DFT results

Formula	Space group	Case	Theory	Remark	Result
anatase TiO2	I41/amd	Mg on Ti's site next to N on O's site, charge 0, C1 symmetry, atom: the defect's N, with 1 O and 2 Ti as neighbours	DFT (r2SCAN)	-	largest eigenvalue of the on-site force-constant matrix (all other atoms held fixed) 28.6 eV/Å²; self-force constant along the middle principal axis with the rest of the lattice frozen 22.7 eV/Å²; on-site force constant along the softest direction (all other atoms fixed) 2.79 eV/Å²
HfZrO4	Pc	C on O's site next to N on O's site, polar orthorhombic phase, Hf and Zr in alternate (001) planes, charge +3, at a 4-fold site of O and a 3-fold site of O, C1 symmetry, atom: the defect's N, with 1 C, 2 Hf, 2 Zr and 4 O as neighbours	DFT (r2SCAN)	the structure may be metastable in r2SCAN	largest eigenvalue of the on-site force-constant matrix (all other atoms held fixed) 52.4 eV/Å²; self-force constant along the middle principal axis with the rest of the lattice frozen 20.5 eV/Å²; on-site force constant along the softest direction (all other atoms fixed) 8.30 eV/Å²
α-Al2O3	R-3c	C on O's site next to Mg on Al's site, charge 0, C1 symmetry, atom: the defect's C, with 1 O and 3 Al as neighbours	DFT (r2SCAN)	-	largest eigenvalue of the on-site force-constant matrix (all other atoms held fixed) 32.0 eV/Å²; self-force constant along the middle principal axis with the rest of the lattice frozen 15.3 eV/Å²; on-site force constant along the softest direction (all other atoms fixed) 11.6 eV/Å²
Cu2O	Pn-3m	vacancy of O next to interstitial H, charge -1, C2v symmetry, atom: the defect's H, with 4 Cu as neighbours	DFT (r2SCAN)	-	largest eigenvalue of the on-site force-constant matrix (all other atoms held fixed) 5.40 eV/Å²; self-force constant along the middle principal axis with the rest of the lattice frozen 3.61 eV/Å²; on-site force constant along the softest direction (all other atoms fixed) 1.12 eV/Å²; ΔZPE (H − D, harmonic approximation) 49 meV
zinc-blende InP	No. 216	B–H complex (B$_{In}$–H$_{i}$), charge -1, C3v symmetry, atom: the defect's B, with 1 H and 3 P as neighbours	DFT (r2SCAN)	the defect has a further local mode, which wasn't calculated	largest eigenvalue of the on-site force-constant matrix (all other atoms held fixed) 23.7 eV/Å²; self-force constant along the middle principal axis with the rest of the lattice frozen 10.1 eV/Å²; on-site force constant along the softest direction (all other atoms fixed) 10.1 eV/Å²
monoclinic ZrO2	P21/c	Al on Zr's site next to C on O's site, charge +1, at a 3-fold site of O, C1 symmetry, atom: the defect's Al, with 4 O and 1 C as neighbours	DFT (r2SCAN)	-	largest eigenvalue of the on-site force-constant matrix (all other atoms held fixed) 28.5 eV/Å²; self-force constant along the middle principal axis with the rest of the lattice frozen 18.8 eV/Å²; on-site force constant along the softest direction (all other atoms fixed) 14.4 eV/Å²
wurtzite AlN	P63mc	Si on Al's site next to interstitial N, charge +1, Cs symmetry, atom: the defect's N, with 1 N, 1 Si and 3 Al as neighbours	DFT (r2SCAN)	-	largest eigenvalue of the on-site force-constant matrix (all other atoms held fixed) 61.4 eV/Å²; self-force constant along the middle principal axis with the rest of the lattice frozen 20.4 eV/Å²; on-site force constant along the softest direction (all other atoms fixed) 5.02 eV/Å²
zinc-blende GaP	No. 216	N–H complex (N$_{P}$–H$_{i}$), charge -1, C2v symmetry, atom: the defect's N, with 4 Ga and 1 H as neighbours	DFT (r2SCAN)	the cell may be too small	largest eigenvalue of the on-site force-constant matrix (all other atoms held fixed) 14.1 eV/Å²; self-force constant along the middle principal axis with the rest of the lattice frozen 13.8 eV/Å²; on-site force constant along the softest direction (all other atoms fixed) 8.38 eV/Å²
4H-SiC	P63mc	P on C's site next to Si on C's site, 4H polytype, charge +1, Cs symmetry, atom: the defect's Si, with 4 Si as neighbours	DFT (r2SCAN)	-	largest eigenvalue of the on-site force-constant matrix (all other atoms held fixed) 30.3 eV/Å²; self-force constant along the middle principal axis with the rest of the lattice frozen 28.1 eV/Å²; on-site force constant along the softest direction (all other atoms fixed) 25.2 eV/Å²
zinc-blende CdTe	-	P–P complex (P$_{Te}$–P$_{Te}$), charge +1, C2v symmetry, atom: one of the defect's two P, with 1 P and 3 Cd as neighbours	DFT (r2SCAN)	-	largest eigenvalue of the on-site force-constant matrix (all other atoms held fixed) 13.6 eV/Å²; self-force constant along the middle principal axis with the rest of the lattice frozen 8.17 eV/Å²; on-site force constant along the softest direction (all other atoms fixed) 4.11 eV/Å²
wurtzite GaN	No. 186	Ge–Mg complex (Ge$_{Ga}$–Mg$_{Ga}$), charge 0, C1 symmetry, atom: the defect's Mg, with 4 N as neighbours	DFT (r2SCAN)	-	largest eigenvalue of the on-site force-constant matrix (all other atoms held fixed) 14.9 eV/Å²; self-force constant along the middle principal axis with the rest of the lattice frozen 13.8 eV/Å²; on-site force constant along the softest direction (all other atoms fixed) 12.6 eV/Å²
monoclinic HfO$_{2}$	No. 14	Ba–S complex (Ba$_{Hf}$–S$_{O}$), charge +2, at a 3-fold site of O, C1 symmetry, atom: the defect's S, with 2 O, 3 Hf and 1 Ba as neighbours	DFT (r2SCAN)	-	largest eigenvalue of the on-site force-constant matrix (all other atoms held fixed) 34.8 eV/Å²; self-force constant along the middle principal axis with the rest of the lattice frozen 26.8 eV/Å²; on-site force constant along the softest direction (all other atoms fixed) 19.3 eV/Å²